[HSE06 on r²SCAN+rVV10 geometries] magnesium- and titanium-codoped wurtzite Al0.67Sc0.33N, with 4.17% and 4.17% of cation sites occupied, respectively, cell and ions relaxed to zero stress, single Al28Sc16Ti2Mg2N48 SQS cell (remark: this method missed its lab check): calculated E_g (counting any defect levels) = 3.8 eV
[HSE06 on r²SCAN+rVV10 geometries] Pca2₁ ZrO2 with 3.12% Zn on cation sites, compensated by vacancies on 1.56% of O sites, (001) film with ε_xx = ε_yy = -2% in the film plane, one Zr31ZnO63 SQS supercell, homogeneous reversal via space group Pbcm, O atoms traversing the cation planes: calculated E_g (at the transition state) = 4.9 eV